a regular Si-O bond near the interface of SiO2 on relaxed Si0.25Ge0.75(001), 0.4 Å into the Si0.25Ge0.75 from interface 1, total charge 0, reaction: Si-O + H2 → Si-H + H-O / RPBE (remark: one path at one site in one model; not checked against measurements) / initial-state energy on the reaction path, measured from the bare neutral site and isolated H2 0.42 eV / TS energy referenced to the separated reactants, neutral site and gas-phase H2 2.44 eV
a-Hf0.5Zr0.5O2/a-SiO2 interface with a nearby oxygen vacancy, 5.4 Å into the amorphous SiO2 from interface 1, total charge 0, reaction: Si-Si + H2 → Si-H + H-Si / r2SCAN+rVV10 (remark: one path at one site in one model; not checked against measurements) / initial-state energy on the reaction path, measured from the bare neutral site and isolated H2 -0.12 eV / TS energy referenced to the separated reactants, neutral site and gas-phase H2 3.15 eV